Ru2CoAl3 [P4/mmm], (101) surface, 8.4 Å film
functional: HISS
spin polarization around the Fermi energy: 15.76 %
maximum local spin moment: 1.664 μ_B